Calculated properties

We ran r2SCAN+rVV10 on an isolated slab with 8 metal-atom layers built from bulk ferroelectric Pca21 HfO2 in the (101) orientation (polar axis c, in-plane lattice relaxed, with areas as cut, with 1 × (OH⁻ added on the positive face and H⁺ added on the negative face) per 36 Å² cell) (remark: not checked against measurements) and found that its lower principal in-plane strain from the bulk's lattice (positive if tensile) is -2.86 %, its higher principal in-plane strain from the bulk's lattice (positive if tensile) is 0.96 % and its energy gained by relaxing the in-plane lattice is 25.0 meV per cation. When an isolated slab with 8 metal-atom layers built from bulk ferroelectric Pca21 ZrO2 in the (010) orientation (polar axis along c, in-plane lattice parameters relaxed, areas refer to the as-cut cell, clean surfaces) is calculated with r2SCAN+rVV10 (remark: not checked against measurements), the lower principal in-plane strain from the bulk's lattice (positive if tensile) is -0.52 %, the higher principal in-plane strain from the bulk's lattice (positive if tensile) is 0.81 % and the energy gained by relaxing the in-plane lattice is 2.4 meV per cation.